{"compound": "monoclinic HfO2", "space_group": "P21/c", "system": "interstitial N, charge 0, at a 3-fold site of O, C1 symmetry, atom: the defect's N, with 1 O and 4 Hf as neighbours", "method": "r2SCAN", "single-atom spring constant k_max along the stiffest direction with all other atoms clamped [eV/Å²]": 26.9, "on-site force constant along the intermediate principal axis (all other atoms fixed) [eV/Å²]": 14.8, "smallest eigenvalue of the on-site force-constant matrix with all other atoms held fixed [eV/Å²]": 5.35}
{"compound": "CH3C(CH2)OH adsorbed on Ru(10-15)", "method": "r²SCAN+rVV10//rev-vdW-DF2", "remark": "the same calculation in rev-vdW-DF2 missed its lab check on binding energies", "harmonic Gibbs free energy of adsorption at 10 Pa and 200 °C [eV]": -0.90, "harmonic Gibbs free energy of adsorption at 10 Pa and 300 °C [eV]": -0.63, "harmonic Gibbs free energy of adsorption at 10 Pa and 400 °C [eV]": -0.37}
{"compound": "amorphous In-Zn-O with In:Zn = 1:2", "system": "O atom (bonded to 3 In and 2 Zn; 3.44 Å from the defect) at interstitial H (charge +1; as a hydroxyl; nearest metals Zn at 2.3 Å, Zn at 2.4 Å, In at 2.4 Å, Zn at 2.4 Å and In at 2.8 Å)", "method": "LAK on r²SCAN geometries", "remark": "such values missed their lab check; a learned potential made the glass", "C_Q(¹⁷O) [MHz]": 2.15}
{"compound": "InGaZnO4 (R3m) with Zr on 25% of the Zn sites (3.1×10²¹ cm⁻³)", "system": "crystal with Ga and Zn in separate layers, periodic array of neutral dopants, at the undoped r2SCAN lattice, no spin-orbit coupling", "method": "TASK on r²SCAN geometries", "remark": "the same calculation in HSE06 missed its lab check", "Moss–Burstein shift from rigid-band filling of the pure host to the same electron concentration [eV]": 2.625, "optical mass for the same number of electrons added to the frozen bands of the undoped host [m_e]": 0.783, "unscreened free-carrier plasma energy from rigid filling of the undoped host's conduction bands to the same electron concentration [eV]": 3.29}